First-principles data

When quadruple perovskite Fe4Cu3CdO12 is calculated with GAM, the D(E) averaged from about 0.4 eV below to about 0.4 eV above EF is 0.353 states/eV per atom, the near-EF spin polarization is -4.73 % and the highest spin magnetic moment among all atomic sites is 3.198 μB.
We ran r2SCAN meta-GGA on Co_V in Zr3VN4 (R-3m, #166) (1 in 4) and found that its D(E) averaged from about 0.4 eV below to about 0.4 eV above EF is 0.360 states/eV per atom, its near-EF spin polarization is 21.29 %, its cell spin magnetic moment is 9.178 μB and its highest spin magnetic moment among all atomic sites is 2.238 μB.
When P substituting for C in Nb2CN (P63/mmc) (1 in 8) is calculated with DFT (PBEsol), the D(E) averaged from about 0.4 eV below to about 0.4 eV above EF is 0.417 states/eV per atom.
We ran HSE06 hybrid DFT on H_i (q = 0) in MnZnFe4O8 (F-43m, #216) (28-atom cell) and found that its D(E) averaged from about 0.4 eV below to about 0.4 eV above EF is 0.005 states/eV per atom, its cell spin magnetic moment is 21 μB and its highest spin magnetic moment among all atomic sites is 4.046 μB.